According to LDA, Ni3Pt5Si4 (space group I-42m) (I-42m order with 42% unlike pairs) (remark: doubtful: it includes the strain energy of another functional's geometry) has an E_rel (reference: I4̄2m ordering, 75% unlike pairs) of 18.36 meV atom⁻¹.